Simulation summary

HSE run on trigonal SnHg2ZnTe4 [No. 156] finished: conduction-band effective mass = 0.10 mₑ
TASK run on YScCu2O2Se2 [P4mm] finished: conduction-band effective mass = 2.00 mₑ
GGA-PBEsol run on hexagonal Rb3CO3F [No. 176] finished: conduction-band effective mass = 0.54 mₑ
GGA-PBEsol run on monoclinic CuHg2ScTe4 [No. 8] finished: conduction-band effective mass = 0.07 mₑ
DFT-LDA run on tetragonal Ca4AsSbO [No. 107] finished: conduction-band effective mass = 0.21 mₑ
HSE run on monoclinic Cd3PCl3 [No. 6] finished: conduction-band effective mass = 0.26 mₑ
r²SCAN run on monoclinic CaHfSiO5 [No. 15] finished: conduction-band effective mass = 0.81 mₑ
GGA-PBEsol run on monoclinic Sc5GaN6 [No. 10] (remark: doubtful: the gap is so narrow that the bands may be inverted) finished: conduction-band effective mass = 0.20 mₑ
r²SCAN run on monoclinic BaSrTiTe4 [No. 11] finished: conduction-band effective mass = 1.44 mₑ
HSE run on monoclinic YAlPAs [No. 9] finished: conduction-band effective mass = 0.25 mₑ
GGA-PBEsol run on SrCaCdS3 [C2/c] finished: conduction-band effective mass = 0.26 mₑ
r²SCAN+rVV10 run on rhombohedral Pb2CdSn2S5 [No. 166] finished: conduction-band effective mass = 0.29 mₑ